Computed values

## ZrAuGa (space group Pnma, #62), (110)-oriented surface, 5.2 Å thick film
HSEsol+SOC results
remark: doubtful: it includes the strain energy of another functional's geometry
specific surface energy: 1.8 J m⁻²

## PtCu$_4$Ga (space group P$\bar{3}$m1, #164), (10$\bar{1}$0)-oriented surface, 3.6 Å thick film
SevenNet-l3i5 (machine-learned potential) results
remark: doubtful
specific surface energy: 1.4 J m⁻²

## ordered Cd$_{0.75}$Hg$_{0.25}$Se (space group Pmc2$_1$, #26), (110)-oriented surface, 11.3 Å thick film
vdW-DF-cx results
remark: doubtful: it includes the strain energy of another functional's geometry
specific surface energy: 0.3 J m⁻²

## Sc4In2O (space group I4/mmm), (001) surface, 7.5 Å film
r2SCAN+D3(BJ)-ATM results
specific surface energy: 0.9 J m⁻²

## K$_2$TlBr$_3$ (space group Immm, #71), (010)-oriented surface, 16.3 Å thick film
SCAN results
remark: doubtful: it includes the strain energy of another functional's geometry
specific surface energy: 0.1 J m⁻²

## YSc$_2$N$_3$ (space group Pmmn, #59), (100)-oriented surface, 6.5 Å thick film
r2SCAN meta-GGA results
specific surface energy: 2.4 J m⁻²

## MoRh$_2$Al (space group P4/mmm, #123), (110)-oriented surface, 9.9 Å thick film
MACE-MPA-0 (machine-learned potential) results
specific surface energy: 2.3 J m⁻²

## W$_6$Fe$_7$ mu phase, (10$\bar{1}$1)-oriented surface, 4.0 Å thick film
r2SCAN meta-GGA results
remark: doubtful
specific surface energy: 3.2 J m⁻²